Computed values

Ge(100)-(2×1):H with one H per dimer atom, etch step (*Ge)2(*GeH)GeCl + HCl(g) → (*Ge)2GeCl2 + *GeH2 (HCl breaking the Ge-Ge dimer bond), 1.28 nm² cell / r2SCAN+rVV10 / bond length d_Ge–Cl in the product for the bond formed in the reaction 2.20 Å / bond length d_Ge–H in the product for the bond formed in the reaction 1.54 Å